Au2CoSn (#225) by optPBE-vdW (remark: not the ground state) => energy of formation 0.22 eV per atom